DFT results

Q: What does PBEsol give for random substitution of aluminum by germanium in RuAl in #221 (Al-site fraction 12%, overall site fraction 6.1/100)?
A: The typical distance from Ge to the nearest Ge is 3.82 Å, the typical distance from Ge to the nearest Al is 2.97 Å, the typical distance from Ge to the nearest Ru is 2.54 Å, the typical distance from Al to the nearest Al is 2.94 Å, the typical distance from Al to the nearest Ru is 2.57 Å and the typical distance from Ru to the nearest Ru is 2.95 Å.